Relaxed structures from a DFT study of the etch step (*Ge)2(*SiH)Ge• + Br2(g) → (*Ge)2(*SiH)GeBr + Br(g) (the dangling bond taking Br from Br2) on Si0.5Ge0.5(100)-(2×1), with one H on each dimer atom

They can include metastable forms, forms that only their symmetry keeps from distorting, and reference structures, such as a clean host or a free molecule. Many lattices were held, and may come from another functional. Learned potentials proposed many of the starting structures, and made any amorphous part.

A slab (28 Ge, 23 H and 28 Si atoms, net moment 1 μB), relaxed in r2SCAN+rVV10 with the first 32 atoms held:
79
Lattice="11.0667 0 0 0 11.0667 0 0 0 22.5" pbc="T T F"
H 3.598 0.842 6.015
H 9.121 0.841 6.005
H 4.704 1.916 6.021
H 10.257 1.954 6.036
H 0.807 3.582 6.037
H 6.372 3.599 6.016
H 1.93 4.685 6.029
H 7.483 4.721 6.046
H 9.133 6.326 6.044
H 3.584 6.371 6
H 4.724 7.489 6.036
H 10.237 7.505 6.044
H 0.831 9.102 6.049
H 6.342 9.119 6.042
H 1.928 10.234 6.016
H 7.467 10.225 6.018
Ge 2.767 0 6.959
Ge 8.3 0 6.959
Si 0 2.767 6.959
Ge 5.533 2.767 6.959
Ge 2.767 5.533 6.959
Si 8.3 5.533 6.959
Si 0 8.3 6.959
Si 5.533 8.3 6.959
Si 1.383 1.383 8.343
Ge 6.917 1.383 8.343
Si 4.15 4.15 8.343
Ge 9.683 4.15 8.343
Si 1.383 6.917 8.343
Si 6.917 6.917 8.343
Ge 4.15 9.683 8.343
Ge 9.683 9.683 8.343
Si 2.724 2.809 9.675
Si 0.053 5.512 9.705
Ge 5.533 5.534 9.727
Ge 2.754 8.28 9.743
Si 8.256 8.3 9.689
Si 5.551 11.047 9.72
Ge 11.064 0.048 9.764
Ge 8.334 2.74 9.793
Ge 4.117 1.385 10.995
Ge 9.664 6.896 10.993
Si 1.367 4.127 11.136
Si 6.937 4.164 11.071
Si 1.396 9.704 11.061
Si 9.716 1.399 11.24
Ge 4.161 6.921 11.229
Ge 6.907 9.665 11.175
Ge 5.533 2.789 12.385
Si 8.267 5.545 12.374
Ge 11.051 8.327 12.368
Si 2.765 11.054 12.364
Si 0.041 2.762 12.584
Ge 2.722 5.493 12.622
Ge 8.342 11.056 12.648
Si 5.535 8.309 12.652
Si 1.456 1.284 13.828
Si 4.077 9.775 13.845
Ge 9.636 4.229 13.864
Si 6.982 6.845 13.859
Ge 1.283 6.988 13.937
Si 9.781 9.607 13.926
Ge 6.831 1.429 13.953
Ge 4.213 4.083 13.969
Si 4.986 0.45 15.121
Si 6.051 5.093 15.131
Si 10.524 6.049 15.146
Ge 8.796 7.781 15.138
Ge 2.262 8.877 15.138
Si 0.505 10.595 15.082
Ge 3.25 2.175 15.161
Ge 7.772 3.325 15.189
H 5.336 0.03 16.509
H 5.7 5.516 16.518
H 10.867 5.651 16.542
H 0.162 11.011 16.474
H 2.816 2.51 16.605
H 8.371 8.155 16.575
H 2.665 8.538 16.591

A slab (2 Br, 28 Ge, 23 H and 28 Si atoms, net moment 1 μB), relaxed in r2SCAN+rVV10 with the first 32 atoms held:
81
Lattice="11.0667 0 0 0 11.0667 0 0 0 27.5" pbc="T T F"
H 3.598 0.842 6.015
H 9.121 0.841 6.005
H 4.704 1.916 6.021
H 10.257 1.954 6.036
H 0.807 3.582 6.037
H 6.372 3.599 6.017
H 1.93 4.685 6.029
H 7.483 4.721 6.046
H 9.133 6.326 6.044
H 3.584 6.371 6
H 4.724 7.489 6.036
H 10.237 7.505 6.044
H 0.831 9.102 6.049
H 6.342 9.119 6.042
H 1.928 10.234 6.017
H 7.467 10.225 6.018
Ge 2.767 0 6.959
Ge 8.3 0 6.959
Si 0 2.767 6.959
Ge 5.533 2.767 6.959
Ge 2.767 5.533 6.959
Si 8.3 5.533 6.959
Si 0 8.3 6.959
Si 5.533 8.3 6.959
Si 1.383 1.383 8.343
Ge 6.917 1.383 8.343
Si 4.15 4.15 8.343
Ge 9.683 4.15 8.343
Si 1.383 6.917 8.343
Si 6.917 6.917 8.343
Ge 4.15 9.683 8.343
Ge 9.683 9.683 8.343
Si 2.725 2.806 9.673
Si 0.057 5.508 9.709
Ge 5.546 5.527 9.727
Ge 2.736 8.283 9.749
Si 8.253 8.301 9.688
Si 5.551 11.046 9.72
Ge 0.008 0.032 9.762
Ge 8.328 2.761 9.794
Ge 4.114 1.381 10.993
Ge 9.662 6.895 10.989
Si 1.374 4.121 11.14
Si 6.953 4.188 11.111
Si 1.374 9.683 11.103
Si 9.733 1.413 11.197
Ge 4.15 6.906 11.197
Ge 6.905 9.661 11.175
Ge 5.53 2.784 12.38
Si 8.311 5.579 12.43
Ge 11.005 8.295 12.424
Si 2.767 11.046 12.374
Ge 8.364 0.019 12.593
Si 0.06 2.733 12.572
Ge 2.745 5.481 12.618
Si 5.504 8.288 12.616
Si 4.08 9.752 13.837
Si 1.474 1.274 13.85
Ge 6.835 1.408 13.91
Ge 9.681 4.196 13.868
Si 6.942 6.867 13.863
Ge 1.315 6.974 13.94
Si 9.756 9.661 13.93
Ge 4.216 4.057 13.99
Si 5.036 0.402 15.103
Ge 7.758 3.32 15.121
Si 6.047 5.094 15.14
Ge 2.263 8.876 15.148
Si 0.503 10.598 15.102
Ge 3.305 2.115 15.176
Ge 8.277 8.314 15.207
Si 10.928 5.658 15.281
H 9.98 6.516 16.053
H 7.378 9.179 16.132
H 0.159 11.007 16.492
H 5.409 11.052 16.484
H 2.945 2.366 16.65
H 5.755 5.467 16.552
H 2.672 8.527 16.595
Br 1.053 4.542 16.806
Br 8.339 2.768 17.323

A slab (2 Br, 28 Ge, 23 H and 28 Si atoms, net moment 1 μB), relaxed in r2SCAN+rVV10 with the first 32 atoms held:
81
Lattice="11.0667 0 0 0 11.0667 0 0 0 27.5" pbc="T T F"
H 3.598 0.842 6.015
H 9.121 0.841 6.005
H 4.704 1.916 6.021
H 10.257 1.954 6.036
H 0.807 3.582 6.037
H 6.372 3.599 6.017
H 1.93 4.685 6.029
H 7.483 4.721 6.046
H 9.133 6.326 6.044
H 3.584 6.371 6
H 4.724 7.489 6.036
H 10.237 7.505 6.044
H 0.831 9.102 6.049
H 6.342 9.119 6.042
H 1.928 10.234 6.017
H 7.467 10.225 6.018
Ge 2.767 0 6.959
Ge 8.3 0 6.959
Si 0 2.767 6.959
Ge 5.533 2.767 6.959
Ge 2.767 5.533 6.959
Si 8.3 5.533 6.959
Si 0 8.3 6.959
Si 5.533 8.3 6.959
Si 1.383 1.383 8.343
Ge 6.917 1.383 8.343
Si 4.15 4.15 8.343
Ge 9.683 4.15 8.343
Si 1.383 6.917 8.343
Si 6.917 6.917 8.343
Ge 4.15 9.683 8.343
Ge 9.683 9.683 8.343
Si 2.729 2.801 9.673
Si 0.055 5.505 9.708
Ge 5.529 5.534 9.722
Si 8.259 8.297 9.686
Si 5.539 11.051 9.732
Ge 0.01 0.039 9.764
Ge 8.342 2.74 9.795
Ge 2.751 8.288 9.76
Ge 4.084 1.371 11.023
Ge 9.665 6.893 10.992
Si 1.361 4.102 11.128
Si 6.938 4.169 11.06
Si 1.413 9.734 11.104
Si 9.748 1.408 11.229
Ge 4.152 6.91 11.23
Ge 6.912 9.669 11.166
Ge 5.544 2.772 12.36
Si 8.268 5.545 12.373
Ge 11.063 8.314 12.366
Si 2.704 0.058 12.465
Si 0.057 2.755 12.625
Ge 2.715 5.453 12.626
Si 5.527 8.316 12.634
Ge 8.386 11.054 12.627
Si 6.976 6.866 13.833
Si 4.077 9.779 13.824
Ge 6.856 1.411 13.903
Ge 9.651 4.245 13.893
Ge 1.28 6.953 13.927
Si 9.807 9.605 13.918
Ge 4.225 4.05 13.952
Si 1.376 1.4 14.155
Si 5.081 0.389 15.123
Ge 7.708 3.361 15.139
Si 6.022 5.129 15.1
Ge 8.777 7.812 15.126
Ge 2.297 8.82 15.133
Si 10.495 6.083 15.181
Si 0.528 10.501 15.166
Ge 3.407 2.135 15.252
Br 0.236 2.697 16.089
H 5.699 5.511 16.503
H 5.491 11.007 16.482
H 10.823 5.741 16.588
H 8.332 8.201 16.551
H 2.722 8.441 16.568
H 0.136 10.71 16.584
H 3.194 2.529 16.723
Br 7.942 2.869 17.411

A slab (2 Br, 28 Ge, 23 H and 28 Si atoms, net moment 1 μB), relaxed in r2SCAN+rVV10 with the first 32 atoms held:
81
Lattice="11.0667 0 0 0 11.0667 0 0 0 27.5" pbc="T T F"
H 3.598 0.842 6.015
H 9.121 0.841 6.005
H 4.704 1.916 6.021
H 10.257 1.954 6.036
H 0.807 3.582 6.037
H 6.372 3.599 6.017
H 1.93 4.685 6.029
H 7.483 4.721 6.046
H 9.133 6.326 6.044
H 3.584 6.371 6
H 4.724 7.489 6.036
H 10.237 7.505 6.044
H 0.831 9.102 6.049
H 6.342 9.119 6.042
H 1.928 10.234 6.017
H 7.467 10.225 6.018
Ge 2.767 0 6.959
Ge 8.3 0 6.959
Si 0 2.767 6.959
Ge 5.533 2.767 6.959
Ge 2.767 5.533 6.959
Si 8.3 5.533 6.959
Si 0 8.3 6.959
Si 5.533 8.3 6.959
Si 1.383 1.383 8.343
Ge 6.917 1.383 8.343
Si 4.15 4.15 8.343
Ge 9.683 4.15 8.343
Si 1.383 6.917 8.343
Si 6.917 6.917 8.343
Ge 4.15 9.683 8.343
Ge 9.683 9.683 8.343
Si 2.721 2.808 9.671
Si 0.049 5.512 9.707
Ge 5.535 5.536 9.728
Ge 2.757 8.28 9.748
Si 8.256 8.296 9.69
Si 5.552 11.042 9.718
Ge -0.001 0.048 9.763
Ge 8.334 2.744 9.794
Ge 4.111 1.376 10.982
Ge 9.662 6.898 10.999
Si 1.365 4.125 11.133
Si 6.941 4.172 11.074
Si 1.397 9.705 11.061
Si 9.718 1.402 11.238
Ge 4.167 6.921 11.235
Ge 6.906 9.656 11.175
Ge 5.523 2.782 12.357
Si 8.273 5.551 12.395
Ge 11.048 8.333 12.366
Si 2.766 11.055 12.368
Si 0.045 2.761 12.592
Ge 2.718 5.494 12.614
Ge 8.352 11.044 12.635
Si 5.542 8.304 12.669
Si 1.459 1.282 13.836
Si 4.075 9.772 13.849
Ge 6.801 1.394 13.908
Ge 4.213 4.076 13.944
Ge 9.665 4.252 13.883
Si 6.993 6.847 13.898
Ge 1.272 6.983 13.922
Si 9.779 9.601 13.931
Si 4.98 0.448 15.132
Ge 7.727 3.333 15.075
Si 6.013 5.098 15.146
Ge 2.254 8.869 15.132
Si 0.502 10.593 15.085
Ge 3.256 2.181 15.163
Si 10.546 6.061 15.196
Ge 8.809 7.788 15.187
H 5.358 0.037 16.513
H 5.634 5.436 16.541
H 11.005 5.655 16.546
H 0.163 11.008 16.476
H 2.839 2.531 16.606
H 8.387 8.223 16.603
H 2.656 8.522 16.582
Br 8.256 2.63 17.278
Br 8.344 5.52 18.063

A slab (1 Br, 28 Ge, 23 H and 28 Si atoms), relaxed in r2SCAN+rVV10 with the first 32 atoms held:
80
Lattice="11.0667 0 0 0 11.0667 0 0 0 27.5" pbc="T T F"
H 3.598 0.842 6.015
H 9.121 0.841 6.005
H 4.704 1.916 6.021
H 10.257 1.954 6.036
H 0.807 3.582 6.037
H 6.372 3.599 6.017
H 1.93 4.685 6.029
H 7.483 4.721 6.046
H 9.133 6.326 6.044
H 3.584 6.371 6
H 4.724 7.489 6.036
H 10.237 7.505 6.044
H 0.831 9.102 6.049
H 6.342 9.119 6.042
H 1.928 10.234 6.017
H 7.467 10.225 6.018
Ge 2.767 0 6.959
Ge 8.3 0 6.959
Si 0 2.767 6.959
Ge 5.533 2.767 6.959
Ge 2.767 5.533 6.959
Si 8.3 5.533 6.959
Si 0 8.3 6.959
Si 5.533 8.3 6.959
Si 1.383 1.383 8.343
Ge 6.917 1.383 8.343
Si 4.15 4.15 8.343
Ge 9.683 4.15 8.343
Si 1.383 6.917 8.343
Si 6.917 6.917 8.343
Ge 4.15 9.683 8.343
Ge 9.683 9.683 8.343
Si 2.724 2.809 9.671
Si 0.052 5.512 9.704
Ge 5.533 5.536 9.725
Ge 2.754 8.279 9.745
Si 8.257 8.299 9.688
Si 5.55 11.046 9.717
Ge 0 0.044 9.764
Ge 8.334 2.741 9.791
Ge 4.114 1.383 10.988
Ge 9.665 6.899 10.992
Si 1.368 4.126 11.131
Si 6.935 4.165 11.067
Si 1.397 9.701 11.064
Si 9.715 1.397 11.235
Ge 4.162 6.921 11.232
Ge 6.904 9.66 11.172
Ge 5.531 2.779 12.372
Si 8.272 5.547 12.368
Ge 11.053 8.323 12.373
Si 2.768 11.055 12.364
Si 0.045 2.757 12.574
Ge 2.722 5.491 12.622
Ge 8.344 11.045 12.638
Si 5.535 8.309 12.656
Si 1.455 1.283 13.824
Ge 9.655 4.243 13.847
Ge 6.814 1.408 13.932
Si 6.987 6.844 13.861
Ge 1.282 6.984 13.944
Si 9.783 9.605 13.929
Si 4.08 9.779 13.85
Ge 4.215 4.076 13.964
Si 4.981 0.454 15.136
Ge 7.765 3.327 15.106
Si 6.05 5.093 15.128
Ge 8.795 7.785 15.147
Ge 2.261 8.882 15.138
Si 0.503 10.601 15.084
Ge 3.244 2.178 15.164
Si 10.523 6.048 15.159
H 5.343 0.035 16.52
H 5.742 5.47 16.537
H 10.866 5.633 16.548
H 0.158 11.02 16.473
H 2.797 2.527 16.601
H 8.36 8.157 16.581
H 2.671 8.542 16.588
Br 8.413 2.791 17.298
